DFT results

Ba4Sr2Y3Sb3O18 [P1] was studied in hybrid DFT (HSE06), where its calculated band gap equals 5.69 eV.

Within DFT (r2SCAN), spinel HgCr2S4 is found to have a largest atomic moment of 2.80 μB, a magnetisation of 0.51 T and a lead of parallel spins over the best other order of 12 meV per magnetic atom. Measurements on it find an ordered moment of 2.71 μB (for Cr, 4.2 K) and a saturation moment per atom of 0.764 μB (spinel).

Mg2V8O15 [C2/c] was studied in DFT (r2SCAN) (remark: the magnetic order is undecided), where its net magnetic moment equals 0.56 μB per atom.

CaCu4In [F-43m] was studied in DFT (r2SCAN), where its bulk modulus equals 98 GPa.